DFT results

AlIn₅N₆ (space group P3m1), Sn_In defect (site 1 of 5), 1 in 15 by DFT (LDA) (remark: doubtful: it includes the strain energy of another functional's geometry) → energy of substitution 0.35 eV
alpha-gallium by DFT-PBEsol (remark: doubtful) → average DOS within approximately ±0.4 eV of the Fermi level 0.230 states/eV per atom
TaVMoWO11 (space group R3m) by DFT-HSE06 → calculated band gap 2.46 eV
W3MoSi8 (space group Immm) by PET-MAD-S 1.6 (machine-learned potential) (remark: without LO-TO splitting) → highest Γ-point phonon frequency 446 1/cm
KMo₃Te₃(0001) surface (space group P6₃/m), 6.8 Å film by DFT-PBEsol → workfunction 4.19 eV
MgSe₂Zn (space group P6₃mc) by DFT-PBE → lattice parameter along the a axis 4.144 Å, c-axis lattice parameter 13.59 Å, crystal density 4.070 g/cm^3, average nearest-neighbour interatomic distance 2.512 Å, smallest interatomic separation 2.484 Å
C₃Ti₂Zr (space group P3̄m1), neutral V_C defect (next to 3 Ti and 3 Zr), 24-atom cell by DFT-r2SCAN → average outward movement of the atoms coordinating the defect site 0.072 Å, greatest distance moved by any host atom 0.098 Å
HfN₆Nb₃Ti₂ (space group Pmm2) by DFT-r2SCAN → average DOS within approximately ±0.4 eV of the Fermi level 0.375 states/eV per atom
WP2 (space group Cmc21), (010) surface, 16.8 Å film by DFT-PBEsol (remark: doubtful: it includes the strain energy of another functional's geometry) → surface energy σ 1.70 J m⁻²
AlCl₃ (aluminum chloride), 2D sheet by PW91 → ionisation energy 7.75 eV
Pd2GeSi (space group Pmn21), (100) surface, 6.9 Å film by DFT (LDA) → average DOS within approximately ±0.2 eV of the Fermi level 0.358 states/eV per atom
LaY3O6 (space group Cm), (010) surface, 3.7 Å film by DFT-PBEsol → surface energy σ 1.12 J m⁻²